DFT results

compound  symmetry  system  observed  functional  result
Rb₂MgSnO₄  I4̄, no. 82  -  -  r2SCAN  density 4.32 g/cm³; energy above competing phases 52 meV/atom; cohesive energy 4.24 eV/atom
Bi₄Sb₃Br₂₁  R3, no. 146  -  -  r2SCAN+rVV10  density 5.09 g/cm³; energy above competing phases 39 meV/atom; cohesive energy 2.49 eV/atom
Sn₂GeF₆  P1̄, no. 2  -  -  r2SCAN  density 4.41 g/cm³; energy above competing phases 34 meV/atom; cohesive energy 4.07 eV/atom
LiTi₅O₈  C2/m, no. 12  -  -  r2SCAN  density 4.24 g/cm³; energy above competing phases 95 meV/atom; cohesive energy 6.40 eV/atom; states at Fermi level 0.30 per eV per atom
Ir₅Au₂Ga₅  P4mm, no. 99  -  -  r2SCAN  density 16.19 g/cm³; energy above competing phases 70 meV/atom; cohesive energy 5.02 eV/atom; states at Fermi level 0.29 per eV per atom
Ir₃Ge₇  Im3̄m, no. 229  -  -  r2SCAN  density 10.92 g/cm³; energy above competing phases 8 meV/atom; cohesive energy 5.07 eV/atom; states at Fermi level 0.07 per eV per atom
ScPd₅Sn  P4/mmm, no. 123  -  -  r2SCAN  density 9.65 g/cm³; energy above competing phases 11 meV/atom; cohesive energy 4.68 eV/atom; states at Fermi level 0.21 per eV per atom
PtTl  P6/mmm  -  -  r2SCAN+rVV10  density 15.42 g/cm³; energy above competing phases 22 meV/atom; cohesive energy 4.39 eV/atom; states at Fermi level 0.26 per eV per atom
Y₁₁ThTa₃TcO₂₈  P2, no. 3  -  -  r2SCAN  density 6.53 g/cm³; energy above competing phases 10 meV/atom
TlNi₂GeO₃(AsO₄)  R3̄, no. 148  -  -  r2SCAN+U+rVV10  density 6.43 g/cm³; energy above competing phases 23 meV/atom
BeSiN2  Pna21  -  BeSiN2 (wurtzite, P63mc): density = 3.12 g/cm³ (pycnometric)  r2SCAN  density 3.19 g/cm³; energy above competing phases 26 meV/atom; cohesive energy 5.88 eV/atom
Ba₃Pd(PF₆)₈  Amm2, no. 38  -  -  HSE06+D3  density 3.02 g/cm³; energy above competing phases 42 meV/atom
PtTiS₄  P3m1, no. 156  -  -  r2SCAN+rVV10  density 5.21 g/cm³; energy above competing phases 13 meV/atom; cohesive energy 4.84 eV/atom
Ti₃W₂PtB₈  Pmmm, no. 47  -  -  r2SCAN  density 9.84 g/cm³; energy above competing phases 62 meV/atom; cohesive energy 6.87 eV/atom; states at Fermi level 0.34 per eV per atom
Cs₂Ni₉In₇Sb₄  R3̄m, no. 166  ISPIN = 1  -  r2SCAN+rVV10  density 6.33 g/cm³; cohesive energy 3.70 eV/atom; states at Fermi level 0.469 per eV per atom
Dy₅Co(BO₃)₆  P3̄, no. 147  -  -  r2SCAN  density 6.11 g/cm³; energy above competing phases 64 meV/atom
Ti₂BN  Cm, no. 8  -  -  r2SCAN  density 4.90 g/cm³; energy above competing phases 36 meV/atom; cohesive energy 6.52 eV/atom; states at Fermi level 0.33 per eV per atom
thiogallate-type CdAl₂S₄  -  -  density = 3.06 g/cm³ (thiogallate)  r2SCAN+rVV10  density 3.14 g/cm³; energy above competing phases -30 meV/atom; cohesive energy 4.17 eV/atom
Ta₄RePt₂  P2₁/m, no. 11  -  -  r2SCAN  density 18.55 g/cm³; energy above competing phases 139 meV/atom; cohesive energy 7.68 eV/atom; states at Fermi level 0.68 per eV per atom
Ta₂NbO₃  P4/mmm, no. 123  -  -  r2SCAN  density 11.17 g/cm³; energy above competing phases 14 meV/atom; cohesive energy 7.33 eV/atom; states at Fermi level 0.29 per eV per atom
La₂FeAlO₆  R3̄, no. 148  -  -  r2SCAN+U  density 6.55 g/cm³; energy above competing phases 21 meV/atom
Ni₄Ga₂Ge₅  R3̄m, no. 166  -  -  PBEsol  density 7.68 g/cm³; states at Fermi level 0.39 per eV per atom
Li9In2N5  P-1  -  -  r2SCAN  density 3.67 g/cm³; energy above competing phases 53 meV/atom; cohesive energy 3.08 eV/atom
BaIr₂As₂  I4/mmm, no. 139  -  -  r2SCAN+rVV10  density 10.53 g/cm³; cohesive energy 5.46 eV/atom; states at Fermi level 0.535 per eV per atom
Hf₆HgZn₂C₄Bi  P2₁/m, no. 11  -  -  r2SCAN  density 12.03 g/cm³; energy above competing phases 34 meV/atom; cohesive energy 6.04 eV/atom; states at Fermi level 0.28 per eV per atom
Zr₃Ni  Cmcm, no. 63  -  -  r2SCAN  density 6.93 g/cm³; energy above competing phases 5 meV/atom; cohesive energy 5.65 eV/atom; states at Fermi level 1.11 per eV per atom
AsPSe₃  P2₁/c, no. 14  -  -  r2SCAN+D4  density 4.36 g/cm³; energy above competing phases -2 meV/atom
RbZnP  P63/mmc  -  -  r2SCAN  density 3.85 g/cm³; energy above competing phases -91 meV/atom; cohesive energy 2.42 eV/atom
MgTe  Fm3̄m, no. 225  -  MgTe (phase not stated): cohesive energy = 2.86 eV per atom (heats of formation); MgTe (wurtzite, P63mc): density = 3.85 g/cm³  r2SCAN+rVV10  density 4.85 g/cm³; energy above competing phases 36 meV/atom; cohesive energy 3.15 eV/atom
Ti₂OsO₆  Pbcn, no. 60  -  -  r2SCAN  density 6.75 g/cm³; energy above competing phases 65 meV/atom; cohesive energy 6.34 eV/atom
Sr₃Zn₃Ge₄O₁₄  P1, no. 1  -  -  MS2  density 4.68 g/cm³
Cs₂Li₂CuGaSe₄  C222, no. 21  -  -  r2SCAN  density 4.62 g/cm³; energy above competing phases 23 meV/atom; cohesive energy 3.30 eV/atom